Calculated properties

Mo-on-Mo(111) thermal ALD with bis(η5-cyclopentadienyl)dihydridomolybdenum dosed before HCOOH in each cycle, doses: 10 Pa for 2 s then 100 Pa for 10 s, with 5 s purges by a mean-field microkinetic model on rev-vdW-DF2 (worse than guessing on published processes) (remark: this model missed its lab check; the precursor already loosens a ligand as it lands; the model has no sink for the precursor's carbon, so any that stays limits growth; saturation is unsure, as dense layers rebuild the surface; no growth of Mo, with solid C favoured; that may be false, as this functional puts deposition too far uphill) => net Mo deposition per ALD cycle at 100 °C 0.00 atoms/nm², net Mo deposition per ALD cycle at 200 °C 0.00 atoms/nm²
thermal MoSi2 ALD on Si-terminated hexagonal MoSi2(10-11) using a MoF5/SiH2I2 pulse sequence, doses: 10 Pa for 2 s then 100 Pa for 10 s, with 5 s purges by a mean-field microkinetic model on r²SCAN+rVV10//rev-vdW-DF2 (worse than guessing on published processes) (remark: this model missed its lab check; some by-products' volatility is assumed; saturation is unsure, as dense layers rebuild the surface; no growth of MoSi2; that may be false, as this functional puts deposition too far uphill; not yet steady) => net Mo deposition per ALD cycle at 100 °C 0.00 atoms/nm², net Si deposition per ALD cycle at 100 °C 0.00 atoms/nm²